First-principles data

* In6AlP5Sb2 (space group P1), neutral O interstitial, 28-atom cell: r2SCAN+D3(BJ) theoretical maximum bandgap in the neighbourhood of the Fermi energy 0.761 eV, theoretical gap between the highest occupied and lowest unoccupied levels 0.761 eV
* AlN (space group Fm-3m), Mo substituting for Al, 1 in 27: HSE06 theoretical maximum bandgap in the neighbourhood of the Fermi energy 2.639 eV, theoretical gap between the highest occupied and lowest unoccupied levels 2.639 eV, cell spin magnetic moment 3 Bohr magnetons, largest atomic spin magnetic moment 1.769 Bohr magnetons [experiment: undoped AlN (P63mc): band gap 6.3 eV (direct)]
* monoclinic Cd3AsCl2Br (space group Pm), neutral Cl monovacancy (VCl) (2-fold site), 28-atom simulation cell: PBEsol theoretical maximum bandgap in the neighbourhood of the Fermi energy 0.818 eV, theoretical gap between the highest occupied and lowest unoccupied levels 0.039 eV
* monoclinic InAl7As7Sb (space group Cm), neutral As monovacancy (VAs) (site 7 of 7), 48-atom simulation cell: SCAN theoretical maximum bandgap in the neighbourhood of the Fermi energy 0.519 eV, theoretical gap between the highest occupied and lowest unoccupied levels 0.000 eV